Simulation summary

Q: What does r2SCAN+U give for BaNi₂F₆ (#83)?
A: The elastic shear modulus is 41 GPa and the E is 106 GPa.